First-principles data

According to LAK on r2SCAN geometries, an O atom (bonded to 1 Ga and 2 Zn; 2.99 Å from the defect) at an O vacancy (charge 0; the missing O was bonded to 1 Ga and 3 Zn; nearest metals Ga at 1.6 Å, Zn at 1.8 Å, Zn at 1.8 Å, Zn at 3.1 Å and Ga at 3.4 Å) in a-InGaZnO4 obtained at a quenching rate of 3 K ps⁻¹ (remark: such values missed their lab check; a learned potential made the glass) has a quadrupole coupling C_Q of ¹⁷O of 4.86 MHz.